Calculated properties

[r2SCAN with independent particles and HSE06's gap] Lu₆B₄O₂₂C₄ in P2₁/c, #14, gap: HSE06, wavelength: 420, thickness: 500: absorption coefficient at 420 nm = 0.00 per μm, theoretical maximum solar cell efficiency for a film 500 nm thick = 0.0 %, high-frequency dielectric constant ε_∞ in the independent-particle approximation = 2.90, Abbe number (ν_d) = 61.0